Simulation summary

Al on Ga's site with added H near the interface of amorphous SiO2 on β-Ga2O3(-201), 2.5 Å into the β-Ga2O3 from interface 1
functional: HISS
remark: one site in one model; a metastable level in HSE06; its depth differs with its charge; the same calculation in HSE06 missed its lab check
transition level above valence band of β-Ga2O3 (+2/+1): 0.88 eV